{"formula": "(11-20) aluminum nitride surface", "case": "slab thickness = 4.7 Å", "xc": "MEAM (force field)", "surface energy [J m-2]": 1.80}
{"formula": "Cs2TiCl4Br2", "sg": "Imm2", "case": "(110) surface, 12.0 Å film", "xc": "PBE", "remark": "doubtful: it includes the strain energy of another functional's geometry", "surface energy [J m-2]": 0.05}
{"formula": "(0 1 0) Zr3CN2 surface", "sg": "#71", "case": "slab thickness = 9.3 Å", "xc": "optB88-vdW", "remark": "doubtful: it includes the strain energy of another functional's geometry", "surface energy [J m-2]": 1.75}
{"formula": "(1 0 0) RuPdGeSi surface", "sg": "#4", "case": "slab thickness = 14.4 Å", "xc": "PBEsol", "surface energy [J m-2]": 1.56}
{"formula": "(1 0 0) In2BAs3 surface", "sg": "#44", "case": "slab thickness = 5.9 Å", "xc": "RPBE", "remark": "doubtful: it includes the strain energy of another functional's geometry", "surface energy [J m-2]": 0.26}
{"formula": "(1 1 0) HfSnS4 surface", "sg": "#74", "case": "slab thickness = 7.7 Å", "xc": "PET-OMAD-S (machine-learned potential)", "surface energy [J m-2]": 0.46}
{"formula": "(1 0 0) Ga4AlP5 surface", "sg": "#44", "case": "slab thickness = 3.9 Å", "xc": "r2SCAN+D3(BJ)", "surface energy [J m-2]": 0.88}
{"formula": "(1 0 0) lithium thiophosphate surface", "sg": "#121", "case": "slab thickness = 8.3 Å", "xc": "PW91", "remark": "doubtful: it includes the strain energy of another functional's geometry", "surface energy [J m-2]": 0.46}
{"formula": "(0001) Ru3Ga surface", "sg": "#194", "case": "slab thickness = 8.7 Å", "xc": "LDA", "remark": "doubtful: it includes the strain energy of another functional's geometry", "surface energy [J m-2]": 2.17}
{"formula": "(10-11) hcp copper surface", "sg": "#194", "case": "slab thickness = 5.9 Å", "xc": "PET-OMat-S (machine-learned potential)", "surface energy [J m-2]": 1.53, "experiment": "Cu (Fm-3m): mean surface energy = 1.725 J/m² (crystal-vapor)"}
{"formula": "(0001) β-silicon nitride surface", "sg": "#176", "case": "slab thickness = 7.3 Å", "xc": "optB88-vdW", "remark": "doubtful: it includes the strain energy of another functional's geometry", "surface energy [J m-2]": 2.98, "experiment": "Si3N4 (phase not stated): mean surface energy = 1.8 J/m² (clean powder)"}
{"formula": "TiVGe2", "sg": "Imm2", "case": "(100) surface, 9.5 Å film", "xc": "PBEsol", "surface energy [J m-2]": 1.82}
{"formula": "(1 0 0) rutile-type zirconia surface", "case": "slab thickness = 12.3 Å", "xc": "r2SCAN", "remark": "doubtful: it includes the strain energy of another functional's geometry", "surface energy [J m-2]": 1.32, "experiment": "ZrO2 (monoclinic, P21/c): mean surface energy = 3.4 J/m² (surface enthalpy, anhydrous surface, averaged over facets, calorimetry on nanoparticles)"}
{"formula": "(1 0 0) PbCdTe2 surface", "sg": "#31", "case": "slab thickness = 4.6 Å", "xc": "PBE", "surface energy [J m-2]": 0.11}
{"formula": "(11-20) La2WO6 surface", "sg": "#148", "case": "slab thickness = 12.8 Å", "xc": "r2SCAN", "remark": "doubtful: it includes the strain energy of another functional's geometry", "surface energy [J m-2]": 0.67}
{"formula": "(1 1 0) niobium phosphide surface", "sg": "#109", "case": "slab thickness = 7.1 Å", "xc": "PET-OMAD-S+D3(BJ) (machine-learned potential)", "surface energy [J m-2]": 3.25}